- diamond cubic Si [Fd-3m], vacancy of Si next to interstitial O, charge +1, spin 1/2, about C2v symmetry, nucleus: Si with 4 Si at 2.33 to 2.38 Å, 2.33 Å from the atom with the most spin, mean of 2 alike: r2SCAN on HSE06 geometries (remark: the isotropic part lacks core polarization) ²⁹Si Fermi contact term 6.74 MHz, axial component b of the ²⁹Si hyperfine tensor (A∥ = a + 2b) 0.86 MHz